Relaxed structures from a DFT study of atomic H adsorbed on Al/Ni-terminated NiAl(110) precovered with 1.2 iPr-amd per nm²

They can include metastable forms and reference structures, such as a clean host or a free molecule. Learned potentials proposed many of the starting structures, and made any amorphous part.

A slab (Al56C16H35N4Ni56), relaxed in rev-vdW-DF2 with the first 56 atoms held:
167
Lattice="14.112 0 0 -4.704 11.6418 0 0 0 25" pbc="T T F"
Ni 0 0 6
Ni 7.056 0 6
Al 4.704 0.832 6
Al 11.76 0.832 6
Ni 2.352 1.663 6
Ni 9.408 1.663 6
Al 0 2.495 6
Al 7.056 2.495 6
Ni 4.704 3.326 6
Ni 11.76 3.326 6
Al 2.352 4.158 6
Al 9.408 4.158 6
Ni 0 4.989 6
Ni 7.056 4.989 6
Al -2.352 5.821 6
Al 4.704 5.821 6
Ni 2.352 6.652 6
Ni 9.408 6.652 6
Al 0 7.484 6
Al 7.056 7.484 6
Ni -2.352 8.316 6
Ni 4.704 8.316 6
Al 2.352 9.147 6
Al 9.408 9.147 6
Ni 0 9.979 6
Ni 7.056 9.979 6
Al -2.352 10.81 6
Al 4.704 10.81 6
Ni 3.528 0 8.037
Ni 10.584 0 8.037
Al 1.176 0.832 8.037
Al 8.232 0.832 8.037
Ni 5.88 1.663 8.037
Ni 12.936 1.663 8.037
Al 3.528 2.495 8.037
Al 10.584 2.495 8.037
Ni 1.176 3.326 8.037
Ni 8.232 3.326 8.037
Al -1.176 4.158 8.037
Al 5.88 4.158 8.037
Ni 3.528 4.989 8.037
Ni 10.584 4.989 8.037
Al 1.176 5.821 8.037
Al 8.232 5.821 8.037
Ni -1.176 6.652 8.037
Ni 5.88 6.652 8.037
Al 3.528 7.484 8.037
Al 10.584 7.484 8.037
Ni 1.176 8.316 8.037
Ni 8.232 8.316 8.037
Al -1.176 9.147 8.037
Al 5.88 9.147 8.037
Ni -3.528 9.979 8.037
Ni 3.528 9.979 8.037
Al 1.176 10.81 8.037
Al 8.232 10.81 8.037
Ni 2.346 1.667 10.007
Ni 9.407 1.668 10.006
Al 0.012 2.503 10.046
Al 7.071 2.499 10.042
Ni 4.709 3.329 10.031
Ni 11.768 3.328 10.028
Ni -0.01 4.989 10.027
Ni 7.052 4.99 10.029
Al 4.697 5.804 10.041
Al 11.748 5.812 10.047
Ni 9.413 6.643 10.008
Ni 2.353 6.656 10.023
Al 2.36 9.151 10.017
Al -2.357 10.803 10.049
Al 4.702 0.83 10.075
Al 11.759 0.829 10.074
Al 2.348 4.157 10.059
Al 9.408 4.155 10.063
Al 0.005 7.491 10.096
Al 7.06 7.49 10.069
Ni -2.324 8.319 10.078
Ni 4.724 8.325 10.092
Al 9.417 9.148 10.053
Al 4.692 10.804 10.068
Ni 2.325 11.62 10.099
Ni 9.383 11.633 10.073
Ni 0.01 9.973 10.219
Ni 7.059 9.982 10.19
Ni 3.461 0.009 11.943
Ni 5.861 6.615 11.949
Ni 8.28 8.307 11.947
Ni 10.546 0.007 11.95
Ni 5.926 1.718 11.952
Ni 12.978 1.699 11.951
Ni 1.177 3.331 11.986
Ni 8.233 3.329 11.985
Ni 3.525 4.96 11.985
Ni 10.58 4.977 11.986
Ni -1.227 6.606 11.96
Ni 1.292 8.332 11.97
Ni 3.482 9.946 12.014
Ni -3.528 9.978 11.987
Al 8.256 0.834 12.149
Al 1.171 5.812 12.147
Al 3.554 7.41 12.115
Al 1.185 0.838 12.151
Al 3.528 2.487 12.155
Al 10.584 2.493 12.153
Al -1.176 4.154 12.188
Al 5.884 4.163 12.19
Al 8.238 5.817 12.157
Al 10.566 7.477 12.152
Al 5.902 9.148 12.4
Al -1.162 9.154 12.409
Al 8.225 10.798 12.423
Al 1.12 10.872 12.39
H 2.521 8.932 12.976
H -1.337 7.116 14.043
H 6.094 1.181 14.089
H 13.12 1.2 14.055
H 5.648 7.161 14.094
N -0.612 9.005 14.313
N 6.361 9.057 14.319
N 0.687 10.921 14.309
N 7.677 10.96 14.328
C 12.863 0.575 14.949
C -1.084 7.744 14.936
C 5.844 0.531 14.964
C 5.906 7.805 14.97
C 0.09 9.925 14.982
C 6.967 10.045 14.996
H 3.829 1.325 15.073
H 7.916 6.999 15.062
H -3.136 8.454 15.069
H -3.907 11.492 15.081
H 3.194 11.488 15.149
H 10.853 1.378 15.171
H 0.932 6.955 15.159
H 3.865 8.523 15.19
C 0.074 0.407 15.7
C 7.158 0.408 15.742
C 4.744 1.313 15.687
C 11.823 1.417 15.692
H 12.157 2.467 15.691
H -0.364 5.858 15.678
C -0.038 6.91 15.68
C 7.007 7.016 15.684
C -2.409 7.902 15.687
H 5.075 2.355 15.82
H 6.671 5.976 15.819
C 4.598 7.929 15.759
H 0.503 1.399 15.917
H 7.566 1.414 15.927
H 4.172 6.924 15.916
H 11.282 6.907 15.903
C 0.278 9.81 16.477
C 6.78 10.159 16.49
H -2.303 8.438 16.643
H 4.484 0.922 16.681
H 11.674 1.119 16.738
H 0.109 7.209 16.726
H 7.277 7.406 16.676
H 4.727 8.398 16.745
H 1.207 9.255 16.679
H 5.852 10.717 16.693
H 2.34 11.547 16.713
H 9.372 11.512 16.655
H 0.376 10.791 16.943
H 6.678 9.178 16.955
H -0.55 9.283 16.957
H 7.609 10.683 16.971

A slab (Al56C16H35N4Ni56), relaxed in rev-vdW-DF2 with the first 56 atoms held:
167
Lattice="14.112 0 0 -4.704 11.6418 0 0 0 25" pbc="T T F"
Ni 0 0 6
Ni 7.056 0 6
Al 4.704 0.832 6
Al 11.76 0.832 6
Ni 2.352 1.663 6
Ni 9.408 1.663 6
Al 0 2.495 6
Al 7.056 2.495 6
Ni 4.704 3.326 6
Ni 11.76 3.326 6
Al 2.352 4.158 6
Al 9.408 4.158 6
Ni 0 4.989 6
Ni 7.056 4.989 6
Al -2.352 5.821 6
Al 4.704 5.821 6
Ni 2.352 6.652 6
Ni 9.408 6.652 6
Al 0 7.484 6
Al 7.056 7.484 6
Ni -2.352 8.316 6
Ni 4.704 8.316 6
Al 2.352 9.147 6
Al 9.408 9.147 6
Ni 0 9.979 6
Ni 7.056 9.979 6
Al -2.352 10.81 6
Al 4.704 10.81 6
Ni 3.528 0 8.037
Ni 10.584 0 8.037
Al 1.176 0.832 8.037
Al 8.232 0.832 8.037
Ni 5.88 1.663 8.037
Ni 12.936 1.663 8.037
Al 3.528 2.495 8.037
Al 10.584 2.495 8.037
Ni 1.176 3.326 8.037
Ni 8.232 3.326 8.037
Al -1.176 4.158 8.037
Al 5.88 4.158 8.037
Ni 3.528 4.989 8.037
Ni 10.584 4.989 8.037
Al 1.176 5.821 8.037
Al 8.232 5.821 8.037
Ni -1.176 6.652 8.037
Ni 5.88 6.652 8.037
Al 3.528 7.484 8.037
Al 10.584 7.484 8.037
Ni 1.176 8.316 8.037
Ni 8.232 8.316 8.037
Al -1.176 9.147 8.037
Al 5.88 9.147 8.037
Ni -3.528 9.979 8.037
Ni 3.528 9.979 8.037
Al 1.176 10.81 8.037
Al 8.232 10.81 8.037
Ni 14.107 0.001 10.048
Ni 2.336 1.646 10.014
Ni 4.715 3.338 10.009
Al 9.39 4.124 10.036
Ni 7.067 4.986 10.046
Al 4.73 5.82 10.033
Ni 9.406 6.627 10.024
Ni -2.344 8.305 10.025
Ni 4.712 8.308 10.011
Al 2.356 9.147 10.003
Ni 7.072 9.991 10.027
Al -2.36 10.789 10.036
Al 4.708 0.833 10.077
Al 11.774 0.85 10.053
Ni 9.403 1.634 10.074
Al -0.013 2.489 10.053
Al 7.068 2.487 10.051
Ni 11.764 3.347 10.065
Al 2.351 4.147 10.067
Al -2.327 5.822 10.103
Ni 2.339 6.649 10.084
Al -0.009 7.467 10.127
Al 7.069 7.489 10.056
Al 9.408 9.143 10.059
Ni 0.027 9.983 10.083
Al 4.702 10.808 10.092
Ni 0.001 4.986 10.167
Ni 2.358 11.627 10.22
Ni 3.598 4.988 11.933
Ni 10.482 4.954 11.927
Ni -1.25 11.618 11.942
Ni 10.652 0.018 11.962
Ni 5.908 1.731 11.955
Ni 12.946 1.679 12.014
Ni 1.151 3.277 11.954
Ni 8.225 3.287 12.003
Ni 5.911 6.643 11.978
Ni 8.23 8.313 11.993
Ni 1.259 8.396 11.985
Ni 3.486 9.882 11.966
Ni -3.519 9.983 11.98
Al 3.526 2.488 12.126
Ni -1.185 6.626 12.129
Al 3.611 7.441 12.09
Al 10.556 7.509 12.082
Al -1.173 9.115 12.133
Al 5.9 9.14 12.123
Al 1.163 0.832 12.208
Al 10.583 2.491 12.168
Al 5.898 4.158 12.207
Al 8.215 5.812 12.189
Al 8.253 10.804 12.192
Al -1.178 4.143 12.336
Al 1.235 5.826 12.27
Al 8.226 0.796 12.444
Al 1.117 10.886 12.369
H 2.54 8.883 12.971
H 10.896 5.399 13.856
N -1.18 5.461 14.044
H 5.496 11.629 14.019
H 3.145 5.472 14.079
H -0.816 11.247 14.091
N 1.121 5.633 14.223
N 8.179 0.036 14.302
N 1.211 11.22 14.3
C 11.596 5.505 14.723
H -2.608 7.681 14.678
C -0.05 5.505 14.818
C 2.422 5.529 14.928
H 4.761 9.383 14.945
C 4.822 11.559 14.913
C -0.114 11.225 14.962
C 2.361 11.352 14.972
H 4.546 1.738 15.099
H 2.277 3.375 15.124
H 2.607 7.69 15.069
H -0.191 9.056 15.105
H 9.631 2.047 15.246
H 11.667 3.384 15.199
C 11.236 6.85 15.35
H 10.147 6.89 15.515
H 6.271 10.1 15.547
C 5.174 10.211 15.542
H 10.15 4.207 15.623
C 11.246 4.312 15.613
C 4.267 0.872 15.718
C 2.66 4.231 15.701
C 2.808 6.802 15.688
C -0.47 9.936 15.709
C 9.905 1.121 15.77
H 3.746 4.093 15.824
H 3.181 0.919 15.9
H 10.994 1.126 15.934
H 3.886 6.776 15.912
H -1.56 9.903 15.871
C -0.131 5.339 16.314
H -2.389 7.037 16.319
C 2.404 11.057 16.453
H -0.214 4.27 16.562
H 2.271 6.925 16.641
H 2.499 9.969 16.602
H 4.827 10.101 16.579
H 4.769 0.968 16.691
H 2.209 4.214 16.703
H 11.576 4.414 16.655
H -1.001 5.847 16.733
H 0.019 9.848 16.69
H 9.417 1.132 16.756
H 0.759 5.736 16.802
H 1.482 11.373 16.943
H 3.242 11.548 16.95

A slab (Al56C16H35N4Ni56), relaxed in rev-vdW-DF2 with the first 56 atoms held:
167
Lattice="14.112 0 0 -4.704 11.6418 0 0 0 25" pbc="T T F"
Ni 0 0 6
Ni 7.056 0 6
Al 4.704 0.832 6
Al 11.76 0.832 6
Ni 2.352 1.663 6
Ni 9.408 1.663 6
Al 0 2.495 6
Al 7.056 2.495 6
Ni 4.704 3.326 6
Ni 11.76 3.326 6
Al 2.352 4.158 6
Al 9.408 4.158 6
Ni 0 4.989 6
Ni 7.056 4.989 6
Al -2.352 5.821 6
Al 4.704 5.821 6
Ni 2.352 6.652 6
Ni 9.408 6.652 6
Al 0 7.484 6
Al 7.056 7.484 6
Ni -2.352 8.316 6
Ni 4.704 8.316 6
Al 2.352 9.147 6
Al 9.408 9.147 6
Ni 0 9.979 6
Ni 7.056 9.979 6
Al -2.352 10.81 6
Al 4.704 10.81 6
Ni 3.528 0 8.037
Ni 10.584 0 8.037
Al 1.176 0.832 8.037
Al 8.232 0.832 8.037
Ni 5.88 1.663 8.037
Ni 12.936 1.663 8.037
Al 3.528 2.495 8.037
Al 10.584 2.495 8.037
Ni 1.176 3.326 8.037
Ni 8.232 3.326 8.037
Al -1.176 4.158 8.037
Al 5.88 4.158 8.037
Ni 3.528 4.989 8.037
Ni 10.584 4.989 8.037
Al 1.176 5.821 8.037
Al 8.232 5.821 8.037
Ni -1.176 6.652 8.037
Ni 5.88 6.652 8.037
Al 3.528 7.484 8.037
Al 10.584 7.484 8.037
Ni 1.176 8.316 8.037
Ni 8.232 8.316 8.037
Al -1.176 9.147 8.037
Al 5.88 9.147 8.037
Ni -3.528 9.979 8.037
Ni 3.528 9.979 8.037
Al 1.176 10.81 8.037
Al 8.232 10.81 8.037
Al 7.065 2.494 10.049
Al 2.343 4.156 10.048
Ni 2.355 6.672 10.019
Ni 9.409 6.658 10.009
Al 7.071 7.493 10.044
Ni -2.34 8.316 10.03
Ni 4.703 8.317 10.038
Al 2.353 9.147 10.033
Ni 0.002 9.97 10.041
Ni 7.046 9.977 10.029
Al -2.365 10.799 10.043
Ni 2.356 11.621 10.022
Ni 9.406 11.633 10.008
Al 4.699 0.841 10.07
Al 11.754 0.831 10.075
Ni 2.37 1.667 10.071
Ni 9.43 1.665 10.076
Al 0.004 2.499 10.053
Al 9.401 4.152 10.055
Ni -0.024 4.986 10.075
Ni 7.037 4.984 10.075
Al -2.349 5.819 10.079
Al 4.713 5.809 10.066
Al 0.021 7.494 10.061
Al 9.409 9.146 10.063
Al 4.686 10.796 10.062
Ni 4.703 3.329 10.19
Ni 11.758 3.325 10.191
Ni 5.927 1.68 11.947
Ni 12.976 1.655 11.942
Ni 3.483 4.982 11.941
Ni 10.536 4.989 11.949
Ni 1.177 3.327 11.982
Ni 8.227 3.323 11.989
Ni -1.127 6.692 11.96
Ni 5.936 6.682 11.953
Ni 8.238 8.32 11.986
Ni 1.225 8.37 12.028
Ni 3.469 9.939 12.03
Ni -3.53 9.973 11.985
Ni -1.238 11.614 11.951
Ni 5.835 11.602 11.961
Al 1.197 5.826 12.147
Al 3.577 7.422 12.122
Al 1.128 10.872 12.125
Al 1.146 0.828 12.152
Al 8.211 0.823 12.152
Al 8.256 5.823 12.154
Al 10.591 7.484 12.154
Al 5.884 9.145 12.18
Al -1.175 9.15 12.188
Al 8.228 10.807 12.155
Al 3.536 2.495 12.413
Al 10.59 2.501 12.423
Al -1.185 4.154 12.405
Al 5.869 4.155 12.433
H 2.531 8.891 12.975
H 3.28 0.51 14.091
H 10.376 0.472 14.067
H -0.973 6.158 14.08
H 6.054 6.188 14.067
N 4.012 2.399 14.325
N 11.128 2.351 14.331
N -1.671 4.256 14.314
N 5.328 4.301 14.339
H 5.547 0.319 15.049
C 3.546 1.148 14.971
C 10.639 1.099 14.958
C 11.839 3.267 14.995
C 4.619 3.384 15.005
C -1.222 5.512 14.96
C 5.799 5.563 14.961
H 8.597 1.835 15.088
H 7.852 4.859 15.102
H 10.876 6.307 15.053
H 12.643 0.28 15.178
H 1.507 1.867 15.183
H 0.834 4.836 15.155
H 3.781 6.347 15.169
C 4.641 0.344 15.676
C 11.675 0.252 15.702
C 9.319 1.282 15.711
C 0.091 5.402 15.741
C 7.121 5.409 15.718
C -2.327 6.293 15.676
C 4.747 6.396 15.697
H 5.072 7.448 15.699
H 6.627 10.847 15.706
C 2.24 1.28 15.761
H -1.998 7.335 15.815
H -0.411 10.949 15.811
H 1.814 0.278 15.928
H 8.886 0.294 15.939
H 0.497 6.413 15.915
H 7.538 6.406 15.933
C 12.036 3.154 16.489
C 4.436 3.491 16.501
H 11.829 0.553 16.746
H 4.922 0.728 16.668
H 2.37 1.761 16.741
H 9.435 1.827 16.66
H 12.964 2.592 16.683
H 3.506 4.044 16.709
H -0.022 4.911 16.718
H 7.013 4.874 16.673
H 11.515 5.898 16.665
H 4.592 6.096 16.742
H 4.339 2.509 16.963
H 11.21 2.632 16.977
H 5.265 4.017 16.98
H 12.146 4.133 16.953

A slab (Al56C16H34N4Ni56), relaxed in rev-vdW-DF2 with the first 56 atoms held:
166
Lattice="14.112 0 0 -4.704 11.6418 0 0 0 25" pbc="T T F"
Ni 0 0 6
Ni 7.056 0 6
Al 4.704 0.832 6
Al 11.76 0.832 6
Ni 2.352 1.663 6
Ni 9.408 1.663 6
Al 0 2.495 6
Al 7.056 2.495 6
Ni 4.704 3.326 6
Ni 11.76 3.326 6
Al 2.352 4.158 6
Al 9.408 4.158 6
Ni 0 4.989 6
Ni 7.056 4.989 6
Al -2.352 5.821 6
Al 4.704 5.821 6
Ni 2.352 6.652 6
Ni 9.408 6.652 6
Al 0 7.484 6
Al 7.056 7.484 6
Ni -2.352 8.316 6
Ni 4.704 8.316 6
Al 2.352 9.147 6
Al 9.408 9.147 6
Ni 0 9.979 6
Ni 7.056 9.979 6
Al -2.352 10.81 6
Al 4.704 10.81 6
Ni 3.528 0 8.037
Ni 10.584 0 8.037
Al 1.176 0.832 8.037
Al 8.232 0.832 8.037
Ni 5.88 1.663 8.037
Ni 12.936 1.663 8.037
Al 3.528 2.495 8.037
Al 10.584 2.495 8.037
Ni 1.176 3.326 8.037
Ni 8.232 3.326 8.037
Al -1.176 4.158 8.037
Al 5.88 4.158 8.037
Ni 3.528 4.989 8.037
Ni 10.584 4.989 8.037
Al 1.176 5.821 8.037
Al 8.232 5.821 8.037
Ni -1.176 6.652 8.037
Ni 5.88 6.652 8.037
Al 3.528 7.484 8.037
Al 10.584 7.484 8.037
Ni 1.176 8.316 8.037
Ni 8.232 8.316 8.037
Al -1.176 9.147 8.037
Al 5.88 9.147 8.037
Ni -3.528 9.979 8.037
Ni 3.528 9.979 8.037
Al 1.176 10.81 8.037
Al 8.232 10.81 8.037
Ni 2.35 1.671 10.009
Ni 9.407 1.672 10.008
Al 0.013 2.501 10.047
Al 7.069 2.502 10.047
Ni 4.711 3.329 10.028
Ni 11.767 3.33 10.028
Ni -0.007 4.986 10.028
Ni 7.049 4.987 10.028
Al 4.691 5.814 10.047
Al 11.747 5.814 10.047
Ni 2.353 6.643 10.008
Ni 9.41 6.644 10.009
Al 4.704 0.829 10.073
Al 11.762 0.831 10.07
Al 2.352 4.157 10.064
Al 9.408 4.158 10.064
Al -0.002 7.485 10.069
Al 7.056 7.487 10.073
Ni -2.329 8.324 10.074
Ni 4.728 8.323 10.074
Al 2.357 9.149 10.054
Al 9.414 9.149 10.055
Al -2.358 10.809 10.055
Al 4.699 10.809 10.053
Ni 2.329 11.635 10.074
Ni 9.384 11.634 10.075
Ni -0.001 9.977 10.19
Ni 7.057 9.98 10.191
Ni 3.486 0.007 11.949
Ni 10.547 0.013 11.942
Ni 1.211 8.301 11.942
Ni 8.274 8.308 11.949
Ni 5.92 1.697 11.953
Ni 12.976 1.695 11.953
Ni 1.176 3.331 11.986
Ni 8.232 3.333 11.986
Ni 3.528 4.984 11.986
Ni 10.584 4.985 11.986
Ni -1.215 6.621 11.953
Ni 5.839 6.619 11.953
Ni -3.528 9.979 11.988
Ni 3.529 9.979 11.981
Al 1.196 0.836 12.15
Al 8.254 0.837 12.151
Al 3.53 2.496 12.156
Al 10.585 2.498 12.155
Al -1.176 4.158 12.185
Al 5.88 4.158 12.186
Al 1.175 5.818 12.155
Al 8.229 5.82 12.156
Al 3.505 7.479 12.151
Al 10.565 7.48 12.151
Al -1.168 9.157 12.424
Al 5.889 9.152 12.408
Al 1.168 10.805 12.406
Al 8.223 10.8 12.425
H 6.102 1.158 14.082
H 13.137 1.193 14.061
H -1.377 7.123 14.062
H 5.652 7.16 14.085
N -0.631 9.003 14.331
N 6.368 9.055 14.319
N 0.687 10.903 14.317
N 7.688 10.954 14.331
C 5.851 0.515 14.963
C 12.88 0.567 14.954
C -1.118 7.748 14.954
C 5.907 7.803 14.966
C 0.081 9.918 14.997
C 6.976 10.04 14.998
H 3.841 1.321 15.064
H 7.915 6.993 15.066
H -3.162 8.48 15.082
H -3.892 11.478 15.081
H 10.873 1.377 15.181
H 0.889 6.937 15.179
H 3.858 8.502 15.156
H 3.197 11.462 15.152
C 0.092 0.393 15.703
C 7.164 0.393 15.741
C 4.754 1.306 15.68
C 11.843 1.411 15.7
H 12.182 2.46 15.701
H -0.421 5.856 15.701
C -0.082 6.904 15.7
C 7.002 7.01 15.683
C -2.441 7.925 15.704
C 4.594 7.929 15.745
H 5.091 2.347 15.81
H 6.663 5.969 15.812
H 0.523 1.383 15.922
H 7.578 1.399 15.915
H 4.178 6.924 15.923
H 11.24 6.935 15.926
C 0.27 9.805 16.491
C 6.791 10.152 16.493
H 4.49 0.919 16.675
H 11.695 1.112 16.746
H 0.068 7.204 16.745
H 7.267 7.395 16.677
H 4.713 8.424 16.72
H -2.329 8.466 16.656
H 1.193 9.237 16.692
H 5.869 10.72 16.697
H 2.344 11.542 16.717
H 9.389 11.496 16.656
H 6.677 9.172 16.956
H -0.563 9.291 16.976
H 7.626 10.666 16.975
H 0.386 10.785 16.954
